DFT results

Calculations on Ag2TeO3 (silver tellurite) (P21/c) (compare: mixture) with PBEsol against the same mixture yield a PBEsol decomposition energy ΔE_decomp (compound minus competing-phase mixture) of 71 meV/atom. Calculations on sodium tantalum telluride (Na3TaTe4) (I-43m) (compare: mixture) with PBEsol against the same mixture yield a PBEsol decomposition energy ΔE_decomp (compound minus competing-phase mixture) of 99 meV/atom. Calculations on potassium copper telluride (K4Cu2Te5) (Imm2) (compare: mixture) with PBEsol against the same mixture yield a PBEsol decomposition energy ΔE_decomp (compound minus competing-phase mixture) of 17 meV/atom. With PBEsol against the same mixture, we obtain for MoCaTeO6 (P-421m) (compare: mixture) a PBEsol decomposition energy ΔE_decomp (compound minus competing-phase mixture) of 45 meV/atom. Calculations on cobalt chromium oxide (Co2CrO6) (C2/m) (compare: mixture) with PBEsol against the same mixture yield a PBEsol decomposition energy ΔE_decomp (compound minus competing-phase mixture) of -17 meV/atom. Calculations on half-Heusler BiNiY (compare: mixture) with PBEsol against the same mixture yield a PBEsol decomposition energy ΔE_decomp (compound minus competing-phase mixture) of -89 meV/atom. Calculations on NbPdZn2 intermetallic (Fm-3m) (compare: mixture) with PBEsol against the same mixture yield a PBEsol decomposition energy ΔE_decomp (compound minus competing-phase mixture) of 231 meV/atom. Calculations on lithium magnesium palladium germanide (Li5Mg3Pd5Ge5) (R3m) (compare: mixture) with PBEsol against the same mixture yield a PBEsol decomposition energy ΔE_decomp (compound minus competing-phase mixture) of 39 meV/atom. With PBEsol against the same mixture, we obtain for AlGeO4B (Pnma) (compare: mixture) a PBEsol decomposition energy ΔE_decomp (compound minus competing-phase mixture) of 10 meV/atom. Calculations on chromium boride (Cr5B3) (I4/mcm) (compare: mixture) with PBEsol against the same mixture yield a PBEsol decomposition energy ΔE_decomp (compound minus competing-phase mixture) of -27 meV/atom. Calculations on LiSn3 intermetallic (F-43m) (compare: mixture) with PBEsol against the same mixture yield a PBEsol decomposition energy ΔE_decomp (compound minus competing-phase mixture) of 75 meV/atom. With PBEsol against the same mixture, we obtain for Li3N3Br2 (C2/m) (compare: mixture) a PBEsol decomposition energy ΔE_decomp (compound minus competing-phase mixture) of 18 meV/atom.